Simulation summary

r2SCAN meta-GGA predicts that the Ge_Si–Hf_Si pair in beta-Si₃N₄ (charge -2) has a Q_Si (Bader, single atom at r = 4.1 Å from the defect centre) of 3.10 e and a Q_Si (Bader, single atom at r = 4.6 Å from the defect centre) of 3.10 e.
r2SCAN meta-GGA gives the Ga_Si–Oᵢ pair in 4H-SiC (4H polytype, charge +1, on the Si site with 4 C at 1.88 to 1.89 Å and the C site with 4 Si at 1.88 to 1.90 Å) a Q_Si (Bader, single atom at r = 3.0 Å from the defect centre) of 2.79 e, a C Bader charge (mean of 2 atoms, 3.3 Å from defect centre) of -2.75 e, a Si Bader charge (mean of 2 atoms, 3.6 Å from defect centre) of 2.78 e, a C Bader charge (mean of 2 atoms, 3.7 Å from defect centre) of -2.78 e, a Q_Si (Bader, single atom at r = 3.9 Å from the defect centre) of 2.75 e and a C Bader charge (mean of 2 atoms, 4.3 Å from defect centre) of -2.71 e.